[PBEsol] Si: silicon with 2 Al and 1 P added, and 4 Si removed, in charge state −2, structure 98c5f7: energy from the start = -0.12 eV